Within PBEsol at r2SCAN's lattice, the Be_Al–Ge_Al complex in AlN (charge state +1, C1 symmetry) is found to have an interatomic distance d_Be–N from the defect Be, averaged over 2 adjacent N atoms of 1.714 Å.